DFT results

Crystal  Space group  Method  Rms displacement along one axis at 0 K (Ca) [Å]  Rms displacement along one axis at 0 K (La) [Å]  Rms displacement along one axis at 0 K (S) [Å]
tetragonal calcium lanthanum sulphide (CaLa2S4)  I-42d, tetragonal  r²SCAN  0.056  0.036  0.053